Calculated properties

Calculations on a C atom (in C9H21O3Ti; bonded to 3 H and C; one of 6 alike) of the adsorbed product of the step O-H* + Ti(OiPr)4 → O-Ti(OiPr)3* + iPrOH on hydroxyl-covered monoclinic HfO2(001) with a bridging OH density of 7.6 × 10¹⁴ cm⁻² (adsorbate coverage of 0.95 per nm²) with PBEsol ΔSCF on r2SCAN+rVV10 geometries (remark: not checked against measurements; the product may have lower forms) yield a core-level C 1s binding-energy shift (relative to C bonded to 3 H and C in gaseous Ti(OiPr)4) of -0.40 eV. Calculations on a C atom (in C4H13N2Si; bonded to 3 H and N; C-N 1.45 Å; one of 2 alike) of the adsorbed product of the step O-H* + SiH(NMe2)3 → O-SiH(NMe2)2* + HNMe2 on chlorinated α-Al2O3(0001), with 5.1 terminal Cl and 5.1 bridging OH per nm² (coverage 0.73 per nm²) with r2SCAN ΔSCF on r2SCAN+rVV10 geometries (remark: not checked against measurements; the product may have lower forms) yield a C 1s core-level shift relative to C bonded to 3 H and N in gas-phase SiH(NMe2)3 of 0.96 eV, an initial-state C 1s binding-energy shift vs. C bound to 3 H and N in gas-phase tris(dimethylamino)silane (TDMAS) of 1.87 eV and a ΔE_FS(C 1s) relative to C bonded to 3 H and N in gaseous SiH(NMe2)3 of -0.91 eV. Calculations on a C atom (in C5H7CuO2; bonded to O and 2 C; one of 2 alike) of the adsorbed product of the step Cu(acac)2 → Cu(acac)* + acac* on bare Rh(111) (coverage 1.01 per nm²) with PBEsol ΔSCF on r2SCAN+rVV10 geometries (remark: not checked against measurements; the product may have lower forms) yield a XPS chemical shift of C 1s vs. C bonded to 4 H in CH4(g) (adsorbate-free surface work function added) of 0.38 eV. With PBEsol ΔSCF on r2SCAN+rVV10 geometries, we obtain for a C atom (bonded to 3 C and Al; one of 3 alike) of intact adsorbed Al(tBu)3 on α-cristobalite SiO2(101) surface with 4.9 single silanol groups per nm² (adsorbate coverage of 0.61 per nm²) (remark: not checked against measurements) a core-level C 1s binding-energy shift (relative to C bonded to 3 C and Al in gaseous Al(tBu)3) of -0.82 eV. Calculations on a C atom (in C5H7O2, which has no bond to the surface; bonded to H and 2 C) of reacted acetylacetone (enol) (split into C5H7O2 (with no bond to the surface) and H (on N)) on (10-10) face of beta-Si3N4 bearing 4.5 NH2 and 4.5 NH species per square nanometre (adsorbate coverage of 0.76 per nm²) with r2SCAN ΔSCF on r2SCAN+rVV10 geometries (remark: not checked against measurements; other products may be lower) yield a C 1s binding energy shift relative to C bonded to H and 2 C in gas-phase acetylacetone of -2.06 eV, an initial-state part of the C 1s shift (relative to C bonded to H and 2 C in gaseous Hacac) of -0.85 eV and a final-state (screening) part of the C 1s shift (relative to C bonded to H and 2 C in gaseous Hacac) of -1.21 eV. With PBEsol ΔSCF on r2SCAN+rVV10 geometries, we obtain for a C atom (bonded to 2 H and 2 C) of intact adsorbed Si(nPr)Cl3 on hydroxyl-covered monoclinic ZrO2(-111) with a bridging OH density of 4.5 × 10¹⁴ cm⁻² (adsorbate coverage of 0.75 per nm²) (remark: not checked against measurements; partly dissociated, with a bond stretched by over 18%; at best metastable, as a reacted form is lower; a bond of the surface opens) a core-level C 1s binding-energy shift (relative to C bonded to 2 H and 2 C in gaseous Si(nPr)Cl3) of -1.79 eV. Calculations on a C atom (in C4H9O; bonded to O and 3 C) of the adsorbed product of the step OH* + tBuOH → OtBu* + H2O on hydroxylated wurtzite ZnO(0001), with 5.6 bridging OH per nm² (coverage 0.92 per nm²) with r2SCAN ΔSCF on r2SCAN+rVV10 geometries (remark: not checked against measurements; the slab has an unscreened polarization field; the product may have lower forms) yield a core-level C 1s binding-energy shift (relative to C bonded to O and 3 C in gaseous tBuOH) of -2.23 eV, an initial-state part of the C 1s shift (relative to C bonded to O and 3 C in gaseous tBuOH) of -0.77 eV and a final-state (screening) part of the C 1s shift (relative to C bonded to O and 3 C in gaseous tBuOH) of -1.46 eV. With all-electron r2SCAN ΔSCF on r2SCAN+rVV10 geometries, we obtain for a C atom (bonded to 3 H and F) of gaseous fluoromethane (CH3F) (isolated molecule) a C 1s binding energy shift relative to C bonded to 4 H in gas-phase CH4 of 2.72 eV. Calculations on a C atom (in C7H9Mn; bonded to 3 H and C) of the adsorbed product of the step Si-H* + Mn(EtCp)2 → Si-Mn(EtCp)* + EtCpH on H-covered Si(100)-p(2×1) with all dimers doubly occupied (one H per dimer Si) (adsorbate coverage of 0.85 per nm²) with PBEsol ΔSCF on r2SCAN+rVV10 geometries (remark: not checked against measurements; the free molecule's spin state is unsure; the product may have lower forms) yield a C 1s binding energy shift relative to C bonded to 4 H in gas-phase CH4 of -0.95 eV. Calculations on a C atom (bonded to 2 H, C and S) of intact adsorbed BuSH on W(110) (clean surface) (adsorbate coverage of 0.88 per nm²) with RPBE ΔSCF on r2SCAN+rVV10 geometries (remark: not checked against measurements; at best metastable, as a reacted form is lower) yield a core-level C 1s binding-energy shift (relative to C bonded to 2 H, C and S in gaseous BuSH, after adding the adsorbate-free surface's work function) of -1.53 eV. Calculations on a C atom (in C10H24N3W; bonded to 3 H and C; one of 6 alike) of reacted W(NtBu)2(NMe2)2 (split into C10H24N3W (on Al and N) and C2H6N (on Al)) on bare AlN(10-10) (coverage 0.59 per nm²) with PBEsol ΔSCF on r2SCAN+rVV10 geometries (remark: not checked against measurements; other products may be lower) yield a core-level C 1s binding-energy shift (relative to C bonded to 3 H and C in gaseous W(NtBu)2(NMe2)2) of 0.14 eV. Calculations on a C atom (in C4H9O; bonded to 3 H and C; one of 3 alike) of reacted tBuOH (split into C4H9O (on Si) and H (on Ge)) on (2×1)-reconstructed Si0.5Ge0.5(100) with each dimer atom capped by a single H (adsorbate coverage of 0.82 per nm²) with PBEsol ΔSCF on r2SCAN+rVV10 geometries (remark: not checked against measurements; one random arrangement of the alloy; other products may be lower) yield a core-level C 1s binding-energy shift (relative to C bonded to 3 H and C in gaseous tBuOH) of -1.04 eV. Calculations on a C atom (bonded to 4 Si at 1.86 to 1.93 Å; 3.7 Å from the defect's centre; 3.8 Å into the 4H-SiC from the interface) at interstitial H (charge -1; 6.8 Å into the 4H-SiC from the interface) in a stack of nitrided SiO2 on 4H-SiC(11-20) with HSE06 ΔSCF (remark: atoms' shifts narrowly missed their lab check; one small model of the interface) yield a C 1s CLS vs. the same atom with the defect absent of -0.57 eV. With RPBE ΔSCF on r2SCAN+rVV10 geometries, we obtain for a C atom (bonded to 3 H and Si; one of 2 alike) of intact adsorbed SiMe2Cl2 on clean NiSi(010) slab (Miller indices referred to the Pnma cell with b shortest) (adsorbate coverage of 0.89 per nm²) (remark: not checked against measurements; the thin slab distorts; the surface is metastable, as it has a lower form; at best metastable, as a reacted form is lower; the hole is probably overscreened in this small cell) a core-level C 1s binding-energy shift (relative to C bonded to 3 H and Si in gaseous SiMe2Cl2, after adding the adsorbate-free surface's work function) of -0.92 eV. Calculations on a C atom (bonded to H and 2 C, and to Si of the surface; one of 2 alike) of intact adsorbed CpH on CoSi2(111) without adsorbates, its outer trilayer consisting of one Co plane between two Si planes (adsorbate coverage of 0.91 per nm²) with PBEsol ΔSCF on r2SCAN+rVV10 geometries (remark: not checked against measurements) yield a core-level C 1s binding-energy shift (relative to C bonded to H and 2 C in gaseous CpH, C-C 1.35 to 1.49 Å, after adding the adsorbate-free surface's work function) of -1.01 eV. With r2SCAN ΔSCF on r2SCAN+rVV10 geometries, we obtain for a C atom (in C6H18N3Ti; bonded to 3 H and N; one of 6 alike) of the adsorbed product of the step O-H* + Ti(NMe2)4 → O-Ti(NMe2)3* + HNMe2 on germanium (100) surface (2×1) whose dimers each carry one hydrogen atom and one OH group, with all the groups on the same side of the row (adsorbate coverage of 0.78 per nm²) (remark: not checked against measurements; the product may have lower forms) a C 1s core-level shift referenced to C with 3 H neighbours and one N neighbour in Ti(NMe2)4 vapour, averaged over 8 such atoms of -0.95 eV, an initial-state part of the C 1s shift (relative to C bonded to 3 H and N in gaseous Ti(NMe2)4, a mean over 8 such atoms) of 0.48 eV and a final-state (screening) part of the C 1s shift (relative to C bonded to 3 H and N in gaseous Ti(NMe2)4, a mean over 8 such atoms) of -1.43 eV.